Calculated properties

near-interface oxygen vacancy in a-SiO2/a-InGaZnO4, at a depth of 3.3 Å in amorphous InGaZnO4 from interface 1, with 1 Ga, 1 In and 2 Zn nearest neighbors | TASK (remark: one site in one model; shallow levels aren't counted; includes a wider rearrangement of the stack; a lower structure may be missing) | q(EF = E_VBM), a-InGaZnO4 2 e | stable defect charge for the Fermi level at the bottom of the conduction band of amorphous InGaZnO4 0.00 e
4H-silicon carbide, boron in an interstitial position (B_i), 4H polytype, charge +3, C3v symmetry, local vibrational mode: the 2nd highest of 2, 2-fold degenerate, in a phonon gap | r²SCAN | mode kinetic energy fraction on the defect B 0.24 | largest single-atom fractional contribution to the mode kinetic energy among the 5 Si neighbors 2.31 Å away from the B of the defect 0.05 | kinetic energy fraction of the mode localized on the 2nd largest contributor of the 5 Si neighbors at 2.31 Å from the defect B 0.05 | fractional contribution to the mode kinetic energy from a Si neighbour 2.30 Å away from the B of the defect 0.05 | fraction of the mode's kinetic energy on a C atom 1.74 Å from the defect's B atom (larger fraction of 2 such atoms) 0.05 | fractional contribution to the mode kinetic energy from a C neighbour 1.75 Å away from the B of the defect 0.05
amorphous SiO2 surface with an OH density of 4.1 nm⁻², MoO2Cl2 adsorbed on a full inhibitor layer of benzotriazole (bound by benzotriazole + OH* → C6H4N3* + H2O; 2.1 per nm²), A = 1.45 nm² per cell | ωB97M-V//r2SCAN+rVV10 (remark: not checked against measurements; one patch of a glass that a learned potential made; the slab has a lower form) | E_ads of the molecule (negative = bound) -1.04 eV
free-standing (011) slab of polar orthorhombic (Pca21) Hf0.5Zr0.5O2 with 6 cation layers, P along c, Hf and Zr ordered on alternate planes, F⁻ adsorption on the positive side and F-for-O substitution on the negative side, 1 of each per 37 Å² | HSE06 on r2SCAN+rVV10 geometries (remark: not checked against measurements) | surface energy (mean of both faces, relative to the crystal and free HF and H2O at 0 K) 0.9 J m-2 | energy measured from bulk monoclinic (P21/c) and reservoirs of free HF and H2O at 0 K 405.0 meV per cation | parent bulk phase energy with the monoclinic (P21/c) bulk set to zero 66.5 meV per cation | surface charge-pair formation energy E_f with respect to the clean film (per pair, HF in, H2O out, favorable if negative) -4.004 eV | vacuum level difference between the polar faces (positive minus negative) 2.03 eV | change in ionization potential relative to the bare film (from the bulk VBM, averaged over both surfaces) 0.73 eV
AlB2-type titanium diboride (P6/mmm), at the r2SCAN equilibrium geometry | HSE06 + Boltzmann transport with a constant mean free path (remark: the same calculation in r2SCAN missed its lab check) | apparent charge-carrier density from the modulus of the mean Hall constant at 295 K 0.341 ×10²² cm⁻³ | ratio of Hall mobility to mean free path (in nm) at 295 K 8.37 cm² V⁻¹ s⁻¹
amorphous Al2O3 surface with an OH density of 7.2 nm⁻², reaction O-H* + AlMe3 → O-AlMe2* + CH4 (AlMe3 = trimethylaluminium), A = 1.11 nm² per cell | r2SCAN+rVV10 (remark: one patch of a glass that a learned potential made; the slab has a lower form) | H–C separation at the saddle point for the bond that forms 1.40 Å | Al–O separation at the saddle point for the bond that forms 3.12 Å | dTS(O–H) of the bond cleaved in the reaction 1.27 Å | dTS(Al–C) of the bond cleaved in the reaction 2.11 Å | lower bound on the magnitude of the imaginary vibrational frequency at the transition state 1044 cm^-1 | ZPE(TS) − ZPE(separated reactants) -0.01 eV
perovskite CaTiO3 with 1 Ti replaced by Si in a supercell of 8 formula units, stress-free P-1 reference state, axes apc ≤ bpc ≤ cpc, monodomain at 0 K, fixed-strain boundary conditions | LDA (remark: the same calculation in r2SCAN+rVV10 missed its lab check; r2SCAN+rVV10 overestimates undoped CaTiO3's permittivity) | relative permittivity εr in the c direction from the D–E chord between ±1 MV/cm 99.1 | electric-field-induced polarisation in the c direction at 1 MV/cm 8.69 μC/cm² | energy stored per unit volume in a 1 MV/cm field parallel to c 4.00 J/cm³
amorphous In-Ga-Zn oxide (In:Ga:Zn = 5:1:6), O atom (bonded to 1 In and 3 Zn; to 1 In and 2 Zn without the defect; 3.98 Å from the defect) at interstitial H (charge -1; as a hydroxyl; nearest metals Zn at 2.4 Å, Zn at 2.5 Å, In at 2.5 Å, Zn at 2.5 Å and In at 2.9 Å) | HSE06 on r2SCAN geometries (remark: such values missed their lab check; a learned potential made the glass; metals trap two of the electrons, and in HSE06 such forms are almost never as stable as charge +1; includes a lasting rearrangement of the glass) | NQCC C_Q for ¹⁷O 4.92 MHz
Cl-precovered (9.6 nm⁻²), Al-terminated θ-CuAl2(001) with adsorbed CH3, in-plane cell area 1.46 nm² | rev-vdW-DF2 (remark: this method missed its lab check on clean surfaces; the surface itself rearranges; an adsorbed state may be short-lived; the layer has a lower arrangement that the search missed; may include a further rebuilding of the surface) | adsorption energy E_ads (negative = bound) -2.01 eV | change in adsorption energy relative to the clean surface (positive = weaker binding) 0.27 eV
an isolated pair of neutral Li and Pd atoms, lowest electronic state found, spin-unrestricted | scalar-relativistic r2SCAN | ⟨S**2⟩ at r = 0.35 Å 0.75 | ⟨S**2⟩ at r = 0.4 Å 0.75 | ⟨S**2⟩ at r = 0.45 Å 0.75 | ⟨S**2⟩ at r = 0.5 Å 0.75 | ⟨S**2⟩ at r = 0.6 Å 0.75 | ⟨S**2⟩ at r = 0.7 Å 0.75
amorphous HfO2 surface with an OH density of 6.7 nm⁻², HfCl4 adsorbed on a full inhibitor layer of HCOOH (bound by HCOOH + OH* → CHO2* + H2O; 6.7 per nm²), less one molecule per cell,, A = 1.19 nm² per cell | transition-state theory on rev-vdW-DF2//r2SCAN+rVV10 (remark: not checked against measurements; one patch of a glass that a learned potential made; with estimated vibrations) | Arrhenius activation energy of molecular desorption at 250 °C 1.07 eV | log10 of the rate constant for non-dissociative desorption in s⁻¹ at 150 °C 5.5 | log10 of the rate constant for non-dissociative desorption in s⁻¹ at 250 °C 7.9 | log10 of the rate constant for non-dissociative desorption in s⁻¹ at 350 °C 9.6
adsorbate-free Ru(0001), reaction SiH3* → SiH2* + H* (further dissociation; following SiH4 → SiH3* + H*; the grafted Si is bonded to three Ru of the surface), A = 1.01 nm² per surface cell | r2SCAN+rVV10 (remark: not checked against measurements; other bonds change too) | activation barrier relative to the start of the reaction pathway 0.02 eV | reverse reaction barrier 0.13 eV
gas-phase dissociation SiMe2Et → SiMeEt + CH3 | B2GP-PLYP-D3(BJ)//ωB97X-D3(BJ) (remark: not checked against measurements) | energy required to break the bond at T = 0 K 2.67 eV
the reaction CH3O* → CH3* + O* on N/Ti-terminated TiN(100) | RPBE//rev-vdW-DF2 (remark: not checked against measurements) | energy change of the surface reaction, each species adsorbed on its own -0.20 eV
fluorite-type cobalt disilicide (Fm-3m), germanium–vacancy defect pair (Ge_Si–V_Si), in the lowest-lying minimum on its diffusion path | PBEsol (remark: a rival form or path lies close; not checked against measurements) | trace of the relaxation volume tensor -2.1 Å3
adsorbed CH2C on Co/Si-terminated CoSi(100) | rev-vdW-DF2 (remark: this method missed its lab check) | E_f (vs. CH4(g), H2(g)) 2.39 eV